{"formula": "Ta3Ir4Cu", "sg": "Pmmm", "xc": "DFT (PBEsol)", "elastic Debye temperature [K]": 318.7}
{"formula": "SrIrO6I", "sg": "P312", "xc": "DFT (PBEsol)", "elastic Debye temperature [K]": 357.8}
{"formula": "WTiMo2C4", "sg": "Pmm2", "xc": "DFT (PBEsol)", "elastic Debye temperature [K]": 666.8}
{"formula": "Nb5Ge", "sg": "Cmmm", "xc": "PET-MAD-S 1.6 (machine-learned potential)", "elastic Debye temperature [K]": 303.4}
{"formula": "Ti2MoGeSi5", "sg": "C2", "xc": "DFT (PBEsol)", "elastic Debye temperature [K]": 691.8}
{"formula": "W3RhAl4", "sg": "Cmmm", "xc": "DFT (PBEsol)", "elastic Debye temperature [K]": 390.8}
{"formula": "CaIrGaMg", "sg": "R3m", "xc": "DFT (PBEsol)", "elastic Debye temperature [K]": 215.4}
{"formula": "Pb6Se5Te", "sg": "C2/m", "xc": "DFT (PBEsol)", "elastic Debye temperature [K]": 200.5}
{"formula": "Zn2SnS4", "sg": "I-42m", "xc": "DFT (PBEsol)", "elastic Debye temperature [K]": 284.8}
{"formula": "Ta3Al5", "sg": "Cmmm", "xc": "r2SCAN meta-GGA", "elastic Debye temperature [K]": 399.1}
{"formula": "YAg2GaS4", "sg": "I-4", "xc": "HSE12s", "elastic Debye temperature [K]": 204.8}
{"formula": "TiIn3", "sg": "I4/mmm", "xc": "HISS", "elastic Debye temperature [K]": 296.3}
{"formula": "NaRhS2", "sg": "R-3m", "xc": "HISS", "elastic Debye temperature [K]": 392.9}
{"formula": "ordered In0.4Ga0.6N", "sg": "Imm2", "xc": "PET-MAD-S 1.6 (machine-learned potential)", "elastic Debye temperature [K]": 501.5}
{"formula": "Ti2Co2Al", "sg": "Immm", "xc": "DFT (PBEsol)", "elastic Debye temperature [K]": 447.0}
{"formula": "In2GaBSb4", "sg": "Pmm2", "xc": "PET-OMAD-S (machine-learned potential)", "elastic Debye temperature [K]": 220.0}